Simulation summary

RuO4 adsorbed on Ru(0001), with a quarter layer of O in hcp hollows (2×2), coverage 0.99 per nm², intact
functional: vdW-DF2
remark: partly dissociated, with a bond stretched by over 18%; at best metastable, as a reacted form is lower in r2SCAN+rVV10
shortest adsorbate–surface O–Ru distance: 2.15 Å

H₂O₂/RuAl(110), clean surface, molecular adsorption, coverage 1.00 nm⁻²
functional: rev-vdW-DF2
remark: at best metastable, as a reacted form is lower in r2SCAN+rVV10
shortest adsorbate–surface O–Ru distance: 2.21 Å

RuCpEt(CO)2 adsorbed on bare RuO2(110), molecular adsorption, coverage 0.85 nm⁻²
functional: vdW-DF2
shortest adsorbate–surface O–Ru distance: 2.36 Å